Simulation summary

rhombohedral Sn2AuP (R-3m) / DFT (r2SCAN) / plasma energy: 7.17 eV / rms electron group velocity at EF: 12.2 ×10⁵ m/s / ρ0 × λ: 12.2 ×10⁻¹⁶ Ω m² / minimum plasma energy ħω_p: 7.06 eV / maximum plasma energy ħω_p: 7.38 eV / ρ0λ along the best axis: 11.6 ×10⁻¹⁶ Ω m²
hexagonal Ag3Cu2Y3 (P-62m) / DFT (r2SCAN) / plasma energy: 3.27 eV / rms electron group velocity at EF: 4.00 ×10⁵ m/s / ρ0 × λ: 20.9 ×10⁻¹⁶ Ω m² / minimum plasma energy ħω_p: 3.07 eV / maximum plasma energy ħω_p: 3.64 eV / ρ0λ along the best axis: 15.9 ×10⁻¹⁶ Ω m²
hexagonal Nb3InS6 (P63/mcm) / DFT (r2SCAN) / plasma energy: 2.23 eV / rms electron group velocity at EF: 3.25 ×10⁵ m/s / ρ0 × λ: 33.7 ×10⁻¹⁶ Ω m² / minimum plasma energy ħω_p: 2.19 eV / maximum plasma energy ħω_p: 2.32 eV / ρ0λ along the best axis: 31.0 ×10⁻¹⁶ Ω m²
CaTiPd6 (P4/mmm) / DFT (r2SCAN) / plasma energy: 3.61 eV / rms electron group velocity at EF: 3.59 ×10⁵ m/s / ρ0 × λ: 15.7 ×10⁻¹⁶ Ω m² / minimum plasma energy ħω_p: 3.51 eV / maximum plasma energy ħω_p: 3.80 eV / ρ0λ along the best axis: 15.1 ×10⁻¹⁶ Ω m²
Sc4HfAg (P4/mmm) / DFT (r2SCAN) / plasma energy: 2.58 eV / rms electron group velocity at EF: 2.18 ×10⁵ m/s / ρ0 × λ: 19.0 ×10⁻¹⁶ Ω m² / minimum plasma energy ħω_p: 1.10 eV / maximum plasma energy ħω_p: 3.06 eV / ρ0λ along the best axis: 14.0 ×10⁻¹⁶ Ω m²
MgTiIrPt (F-43m) / DFT (r2SCAN) / plasma energy: 5.05 eV / rms electron group velocity at EF: 4.88 ×10⁵ m/s / ρ0 × λ: 9.64 ×10⁻¹⁶ Ω m²
monoclinic AlFe4Y4 (C2/m) / DFT (r2SCAN) / plasma energy: 1.36 eV / rms electron group velocity at EF: 1.79 ×10⁵ m/s / ρ0 × λ: 53.3 ×10⁻¹⁶ Ω m² / minimum plasma energy ħω_p: 1.14 eV / maximum plasma energy ħω_p: 1.45 eV / ρ0λ along the best axis: 46.8 ×10⁻¹⁶ Ω m²
orthorhombic Al5Ga4 (Cmmm) / DFT (r2SCAN) / plasma energy: 9.73 eV / rms electron group velocity at EF: 13.1 ×10⁵ m/s / ρ0 × λ: 7.28 ×10⁻¹⁶ Ω m² / minimum plasma energy ħω_p: 8.68 eV / maximum plasma energy ħω_p: 10.49 eV / ρ0λ along the best axis: 6.56 ×10⁻¹⁶ Ω m²
orthorhombic WHfB2 (Amm2) / DFT (r2SCAN) / plasma energy: 3.34 eV / rms electron group velocity at EF: 5.78 ×10⁵ m/s / ρ0 × λ: 27.3 ×10⁻¹⁶ Ω m² / minimum plasma energy ħω_p: 2.79 eV / maximum plasma energy ħω_p: 3.72 eV / ρ0λ along the best axis: 22.0 ×10⁻¹⁶ Ω m²
monoclinic AlZn4Ag7 (C2/m) / DFT (r2SCAN) / plasma energy: 8.28 eV / rms electron group velocity at EF: 13.0 ×10⁵ m/s / ρ0 × λ: 9.53 ×10⁻¹⁶ Ω m² / minimum plasma energy ħω_p: 7.81 eV / maximum plasma energy ħω_p: 8.59 eV / ρ0λ along the best axis: 8.96 ×10⁻¹⁶ Ω m²
Ti4AlC2Se (P-6m2) / DFT (r2SCAN) / plasma energy: 2.79 eV / rms electron group velocity at EF: 4.18 ×10⁵ m/s / ρ0 × λ: 27.0 ×10⁻¹⁶ Ω m² / minimum plasma energy ħω_p: 1.77 eV / maximum plasma energy ħω_p: 3.17 eV / ρ0λ along the best axis: 21.0 ×10⁻¹⁶ Ω m²
monoclinic WNb6Ta3 (P21/m) / DFT (r2SCAN) / plasma energy: 5.50 eV / rms electron group velocity at EF: 4.18 ×10⁵ m/s / ρ0 × λ: 7.58 ×10⁻¹⁶ Ω m² / minimum plasma energy ħω_p: 5.40 eV / maximum plasma energy ħω_p: 5.61 eV / ρ0λ along the best axis: 7.14 ×10⁻¹⁶ Ω m²
hexagonal Sn4Zr5 (P63/mcm) / DFT (r2SCAN) / plasma energy: 2.70 eV / rms electron group velocity at EF: 3.53 ×10⁵ m/s / ρ0 × λ: 25.2 ×10⁻¹⁶ Ω m² / minimum plasma energy ħω_p: 2.31 eV / maximum plasma energy ħω_p: 3.34 eV / ρ0λ along the best axis: 17.8 ×10⁻¹⁶ Ω m²
Sc5Rh6Ga (Immm) / DFT (r2SCAN) / plasma energy: 3.22 eV / rms electron group velocity at EF: 5.29 ×10⁵ m/s / ρ0 × λ: 26.7 ×10⁻¹⁶ Ω m² / minimum plasma energy ħω_p: 3.00 eV / maximum plasma energy ħω_p: 3.50 eV / ρ0λ along the best axis: 22.8 ×10⁻¹⁶ Ω m²
monoclinic AlGa2Mg6 (C2/m) / DFT (r2SCAN) / plasma energy: 7.20 eV / rms electron group velocity at EF: 10.5 ×10⁵ m/s / ρ0 × λ: 10.5 ×10⁻¹⁶ Ω m² / minimum plasma energy ħω_p: 6.93 eV / maximum plasma energy ħω_p: 7.69 eV / ρ0λ along the best axis: 9.32 ×10⁻¹⁶ Ω m²
triclinic Zn4Cu7Pd (P-1) / DFT (r2SCAN) / plasma energy: 7.74 eV / rms electron group velocity at EF: 10.1 ×10⁵ m/s / ρ0 × λ: 8.55 ×10⁻¹⁶ Ω m² / minimum plasma energy ħω_p: 7.17 eV / maximum plasma energy ħω_p: 8.31 eV / ρ0λ along the best axis: 7.53 ×10⁻¹⁶ Ω m²
trigonal As (P-3m1) / r2SCAN+rVV10 / plasma energy: 1.66 eV / rms electron group velocity at EF: 4.96 ×10⁵ m/s / ρ0 × λ: 91.3 ×10⁻¹⁶ Ω m² / minimum plasma energy ħω_p: 1.59 eV / maximum plasma energy ħω_p: 1.81 eV / ρ0λ along the best axis: 82.3 ×10⁻¹⁶ Ω m²
ScZr2Sn (Cmcm) / DFT (r2SCAN) / plasma energy: 2.05 eV / rms electron group velocity at EF: 3.13 ×10⁵ m/s / ρ0 × λ: 39.6 ×10⁻¹⁶ Ω m² / minimum plasma energy ħω_p: 0.99 eV / maximum plasma energy ħω_p: 2.71 eV / ρ0λ along the best axis: 24.8 ×10⁻¹⁶ Ω m²
trigonal Pb2NaRb3F9 (P-3m1) / DFT (r2SCAN) / plasma energy: 1.25 eV / rms electron group velocity at EF: 2.29 ×10⁵ m/s / ρ0 × λ: 73.4 ×10⁻¹⁶ Ω m² / minimum plasma energy ħω_p: 0.36 eV / maximum plasma energy ħω_p: 1.51 eV / ρ0λ along the best axis: 50.5 ×10⁻¹⁶ Ω m²
orthorhombic MoZrSi (Pnma) / DFT (r2SCAN) / plasma energy: 2.96 eV / rms electron group velocity at EF: 3.61 ×10⁵ m/s / ρ0 × λ: 21.9 ×10⁻¹⁶ Ω m² / minimum plasma energy ħω_p: 2.55 eV / maximum plasma energy ħω_p: 3.28 eV / ρ0λ along the best axis: 18.3 ×10⁻¹⁶ Ω m²
monoclinic Ni4Mg2La3 (C2/m) / DFT (r2SCAN) / plasma energy: 2.42 eV / rms electron group velocity at EF: 3.03 ×10⁵ m/s / ρ0 × λ: 27.6 ×10⁻¹⁶ Ω m² / minimum plasma energy ħω_p: 1.87 eV / maximum plasma energy ħω_p: 2.73 eV / ρ0λ along the best axis: 22.7 ×10⁻¹⁶ Ω m²
tetragonal GaNi4Sc5 (P4/mmm) / DFT (r2SCAN) / plasma energy: 5.13 eV / rms electron group velocity at EF: 5.09 ×10⁵ m/s / ρ0 × λ: 9.87 ×10⁻¹⁶ Ω m² / minimum plasma energy ħω_p: 4.51 eV / maximum plasma energy ħω_p: 5.41 eV / ρ0λ along the best axis: 8.83 ×10⁻¹⁶ Ω m²
orthorhombic BaTe3 (Pmma) / r2SCAN+rVV10 / plasma energy: 1.82 eV / rms electron group velocity at EF: 5.83 ×10⁵ m/s / ρ0 × λ: 99.3 ×10⁻¹⁶ Ω m² / minimum plasma energy ħω_p: 0.28 eV / maximum plasma energy ħω_p: 3.04 eV / ρ0λ along the best axis: 37.8 ×10⁻¹⁶ Ω m²
Zr3Pt5 (P4/mmm) / DFT (r2SCAN) / plasma energy: 4.15 eV / rms electron group velocity at EF: 5.50 ×10⁵ m/s / ρ0 × λ: 16.3 ×10⁻¹⁶ Ω m² / minimum plasma energy ħω_p: 3.26 eV / maximum plasma energy ħω_p: 4.52 eV / ρ0λ along the best axis: 13.6 ×10⁻¹⁶ Ω m²
orthorhombic Al4CuIrCa2 (Amm2) / DFT (r2SCAN) / plasma energy: 4.16 eV / rms electron group velocity at EF: 5.88 ×10⁵ m/s / ρ0 × λ: 17.7 ×10⁻¹⁶ Ω m² / minimum plasma energy ħω_p: 3.44 eV / maximum plasma energy ħω_p: 5.04 eV / ρ0λ along the best axis: 12.8 ×10⁻¹⁶ Ω m²
MgCoP (P4/nmm) / DFT (r2SCAN) / plasma energy: 3.46 eV / rms electron group velocity at EF: 3.95 ×10⁵ m/s / ρ0 × λ: 16.5 ×10⁻¹⁶ Ω m² / minimum plasma energy ħω_p: 2.12 eV / maximum plasma energy ħω_p: 3.97 eV / ρ0λ along the best axis: 12.6 ×10⁻¹⁶ Ω m²
La4Bi2SbN2 (C2/m) / r2SCAN+rVV10 / plasma energy: 2.32 eV / rms electron group velocity at EF: 6.48 ×10⁵ m/s / ρ0 × λ: 59.6 ×10⁻¹⁶ Ω m² / minimum plasma energy ħω_p: 0.24 eV / maximum plasma energy ħω_p: 3.96 eV / ρ0λ along the best axis: 20.5 ×10⁻¹⁶ Ω m²
tetragonal ordered BaGa2.5Al1.5 (P-4m2) / DFT (r2SCAN) / plasma energy: 3.66 eV / rms electron group velocity at EF: 7.10 ×10⁵ m/s / ρ0 × λ: 28.4 ×10⁻¹⁶ Ω m² / minimum plasma energy ħω_p: 2.12 eV / maximum plasma energy ħω_p: 4.23 eV / ρ0λ along the best axis: 22.1 ×10⁻¹⁶ Ω m²
AuCu II / DFT (r2SCAN) / plasma energy: 7.34 eV / rms electron group velocity at EF: 10.6 ×10⁵ m/s / ρ0 × λ: 10.3 ×10⁻¹⁶ Ω m² / minimum plasma energy ħω_p: 7.26 eV / maximum plasma energy ħω_p: 7.45 eV / ρ0λ along the best axis: 10.1 ×10⁻¹⁶ Ω m²
tetragonal AuPdSr2N (P4/mmm) / DFT (r2SCAN) / plasma energy: 3.20 eV / rms electron group velocity at EF: 4.62 ×10⁵ m/s / ρ0 × λ: 25.1 ×10⁻¹⁶ Ω m² / minimum plasma energy ħω_p: 2.51 eV / maximum plasma energy ħω_p: 4.25 eV / ρ0λ along the best axis: 14.7 ×10⁻¹⁶ Ω m²
cubic GaAuAgMg (F-43m) / DFT (r2SCAN) / plasma energy: 7.61 eV / rms electron group velocity at EF: 13.3 ×10⁵ m/s / ρ0 × λ: 11.5 ×10⁻¹⁶ Ω m²
tetragonal Ga4Cu3RuCa2 (P-4m2) / DFT (r2SCAN) / plasma energy: 4.51 eV / rms electron group velocity at EF: 6.07 ×10⁵ m/s / ρ0 × λ: 15.6 ×10⁻¹⁶ Ω m² / minimum plasma energy ħω_p: 3.05 eV / maximum plasma energy ħω_p: 5.08 eV / ρ0λ along the best axis: 12.6 ×10⁻¹⁶ Ω m²